ωB97M-V//ωB97X-D3(BJ) gives gaseous CrO(OH) (name: hydroxooxochromium) (remark: not checked against measurements; the double hybrid and the other functionals disagree; spin-contaminated) a vertical IE of 8.94 eV. PBE0-D3(BJ)//ωB97X-D3(BJ) gives gaseous ZnMe(CH2Ph) (name: (benzyl)(methyl)zinc) a vertical IE of 7.78 eV.